[RPBE] interstitially dissolved C at the [11̄0] symmetric tilt Σ3 (111) grain boundary in CsCl-type RhAl, one solute atom per 0.61 nm² (remark: not checked against measurements): most negative segregation energy from an interstitial site in bulk RhAl (negative if segregation is favoured) = -1.90 eV